Calculated properties

According to r²SCAN, cubic CrGeIrMn (F-43m) has a relative change in magnetic moment per unit volumetric strain, (dM/M)/(dV/V) of 1.93 and an incompressibility K of 135 GPa.
According to r²SCAN, cubic AgCr4CuSe8 (F-43m) has a relative change in magnetic moment per unit volumetric strain, (dM/M)/(dV/V) of 0.60 and an incompressibility K of 75.5 GPa.
At the r²SCAN level, monoclinic Ni5Pt (C2/m) shows a relative change in magnetic moment per unit volumetric strain, (dM/M)/(dV/V) of 0.73 and an incompressibility K of 203 GPa.
At the r²SCAN level, tetragonal BiPd9V2 (P4/mmm) shows a relative change in magnetic moment per unit volumetric strain, (dM/M)/(dV/V) of 0.99.
According to r²SCAN, rhombohedral Ba2FeIr3O12 (R-3m) has a relative change in magnetic moment per unit volumetric strain, (dM/M)/(dV/V) of 0.93 and an incompressibility K of 123 GPa.
According to r²SCAN, SrCo2In5 (Immm) has a relative change in magnetic moment per unit volumetric strain, (dM/M)/(dV/V) of 0.98 and an incompressibility K of 56.2 GPa.
According to r²SCAN, cubic In2NY6 (Fm-3m) has a relative change in magnetic moment per unit volumetric strain, (dM/M)/(dV/V) of 10.4 and an incompressibility K of 61.7 GPa.
At the r²SCAN level, Y2CoAs (Amm2) shows a relative change in magnetic moment per unit volumetric strain, (dM/M)/(dV/V) of 0.93 and an incompressibility K of 81.4 GPa.